Calculated properties

VCo₃Se₄ [P4̄3m] by DFT (PBEsol) => density of states within about 0.4 eV of the Fermi energy 0.864 states/eV per atom, Voigt–Reuss–Hill shear modulus 19.87 GPa, Young's modulus E in the Hill approximation 53.78 GPa, C11 101.1 GPa, C12 40.89 GPa, C44 14.95 GPa
VSnS₄ [P2₁/c], neutral S vacancy (next to 1 S and 1 V), supercell of 24 atoms by HISS => total spin moment per cell 5.97 μ_B, largest local magnetic moment (spin contribution) 1.785 μ_B
Fe₄Pd₃Ni [C2/m], (010) slab, thickness t = 6.8 Å by hybrid DFT (HSE06) (remark: doubtful) => spin polarisation in the vicinity of the Fermi level -26.78 %
In₂GaAlTe₄ [C2], (100) slab, thickness t = 7.0 Å by hybrid DFT (HSE06) => electron affinity (EA) 3.71 eV
NbAu2Ag [Cm], neutral Au interstitial, 36-atom cell by HSE12 => density of states within about 0.4 eV of the Fermi energy 0.362 states/eV per atom
Co₂PtNi₈ [C2/m], (001) slab, thickness t = 10.7 Å by vdW-DF-C09 => net magnetization 0.83 Bohr magnetons per atom
SrLaAgSSe₂ [Cmcm], I dopant on a Se site, 1/12 substitution by EV93 => calculated largest spacing between adjacent energy levels near the Fermi level 1.889 eV, calculated energy gap between occupied and unoccupied states 0.000 eV
Ca₃BPO₃ [P6₃/mmc], As dopant on a P site, 1/6 substitution by CAM-B3LYP => calculated largest spacing between adjacent energy levels near the Fermi level 5.936 eV, calculated energy gap between occupied and unoccupied states 5.936 eV
MgCr₅S₈ [I4̄m2], neutral Cr vacancy (6-fold site), 28-atom cell, chemical potentials of the pure elements by TM (remark: doubtful: it includes the strain energy of another functional's geometry) => ΔE_f 2.82 eV
Mg4YPt2 [P42/mnm] by hybrid DFT (HSE06) => density of states within about 0.4 eV of the Fermi energy 0.428 states/eV per atom
LiScPdGe [F4̄3m], (110) slab, thickness t = 6.6 Å by TPSS (remark: doubtful: it includes the strain energy of another functional's geometry) => surface energy γ 1.23 J m⁻²
SrMgAgAl₂ [Imm2], neutral Al vacancy (5-fold site), supercell of 25 atoms by rev-vdW-DF2 => density of states within about 0.4 eV of the Fermi energy 0.502 states/eV per atom
FePt₂Ni₈ [C2/m], (100) slab, thickness t = 6.2 Å by DFT (PBEsol) => average nearest-neighbor distance ⟨d_NN⟩ 2.415 Å, distance between the top and bottom atomic planes of the slab 5.335 Å, minimum interatomic distance 2.371 Å
W2Mo2Ir3Pt [Pmm2], neutral W vacancy, 32-atom cell, from the pure elements by r²SCAN+rVV10 => ΔE_f 3.47 eV
Cd₅Zn₃S₃Se₅ [P3m1] by hybrid DFT (HSE06) => formation energy from the elements -0.77 eV per atom
Ca₂Rh [Fm3̄m], (111) slab, thickness t = 7.9 Å by optB86b-vdW => E_vac − E_F 2.78 eV
CsCl-type RhIn [Pm-3m], Cr substituting for Rh, 1 in 16 by GAM => density of states within about 0.4 eV of the Fermi energy 0.505 states/eV per atom, spin polarisation in the vicinity of the Fermi level 3.02 %, total spin moment per cell 2.806 μ_B, largest local magnetic moment (spin contribution) 3.519 μ_B
β-cristobalite-type germania [I4̄2d], (110) slab, thickness t = 5.4 Å by DFT (PBEsol) => electron affinity (EA) 5.72 eV
ScHfCu [I4mm], (110) slab, thickness t = 4.4 Å by PET-MAD-S 1.6 (machine-learned potential) => surface energy γ 1.52 J m⁻²
TiIrCo₄ [F4̄3m], Fe dopant on a Co site, 1/16 substitution by DFT (r2SCAN) (remark: doubtful) => ΔE_sub -0.12 eV
Ti2C [I41/amd], Ge substituting for C, 1 in 8 by DFT (r2SCAN) => cell parameter a 6.181 Å, lattice parameter c 8.852 Å, mean distance between the dopant and its 6 nearest neighbours 2.405 Å, relative variation of the volume per atom 5.542 %
Mg₃Pt₂PdGa₃ [P6̄2m] by DFT (PBEsol) => lowest optical phonon frequency at Γ (imaginary shown as negative) 70.61 cm⁻¹
La₇LuSi₈O₂₈ [P1] by DFT (PBEsol) (remark: doubtful: two programs disagree under PBEsol) => m_e* 9.06 m0
SrCaGe [P6̄2m] by AM05 => calculated E_g 0.00 eV
Zr₂Ni₂GeSb [Fdd2], Ta dopant on a Zr site, 1/8 substitution by DFT (r2SCAN) => density of states within about 0.4 eV of the Fermi energy 0.446 states/eV per atom
beta-ZrSi [Cmcm], (100) surface, 7.5 Å film by HISS => calculated E_g 0.00 eV [experiment: bulk ZrSi (phase not stated): band gap = 0 eV (metallic, no gap)]
InGa₅AlSb₇ [Cm] by hybrid DFT (HSE06) => calculated largest spacing between adjacent energy levels near the Fermi level 0.618 eV, calculated energy gap between occupied and unoccupied states 0.618 eV
tantala (Ta₂O₅) [Pbam], neutral O vacancy (site 1 of 3), 28-atom supercell, O-rich conditions by LAK (remark: doubtful: it includes the strain energy of another functional's geometry) => ΔE_f 6.19 eV
In₅As₂Sb₃ [C2/m], neutral Sb-on-In antisite (site 1 of 3), 30-atom cell, chemical potentials of the pure elements by PET-OMat-S (machine-learned potential) => ΔE_f 0.12 eV
Mn5Si3-type pentaniobium trisilicide, Na dopant on a Nb site (8-fold site), 1/20 substitution by HSE12s => density of states within about 0.4 eV of the Fermi energy 0.506 states/eV per atom
ThRh₂B₂C [I4/mmm], (100) slab, thickness t = 7.7 Å by DFT (r2SCAN) => density of states within about 0.2 eV of the Fermi energy 0.358 states/eV per atom
Sc₆IrSb₂ [P31m], neutral Sb-on-Sc antisite (11-fold site), supercell of 27 atoms by DFT (r2SCAN) => density of states within about 0.4 eV of the Fermi energy 0.836 states/eV per atom